compound & functional & remark & E_ads (vs. isolated atom, negative = bound) [eV] \\
\hline
lone Au ad-atom on Cu(100) & PBEsol & the same calculation in r2SCAN+rVV10 missed its lab check on metal adatoms & -3.650 \\
Cu monomer on Mo(110) with a quarter of the first-layer atoms replaced by Co & RPBE & the same calculation in r2SCAN+rVV10 missed its lab check on metal adatoms; the added element's arrangement is assumed & -3.011 \\
single W adatom on Mo(1 ML, pseudomorphic)/Ru(0001) & PBEsol & the same calculation in r2SCAN+rVV10 missed its lab check on metal adatoms; the added element's arrangement is assumed & -7.413 \\
lone Ru ad-atom on Rh(100) & r2SCAN+rVV10 & this method missed its lab check on metal adatoms; the program warned about an electronic state; functionals disagree on its spin & -5.469 \\
Cu monomer on Co(0001) with a quarter of the first-layer atoms replaced by Mg & RPBE & the same calculation in r2SCAN+rVV10 missed its lab check on metal adatoms; the added element's arrangement is assumed & -2.883 \\
single W adatom on W(110) with 1.5% in-plane biaxial tension & r2SCAN+rVV10 & this method missed its lab check on metal adatoms & -7.074 \\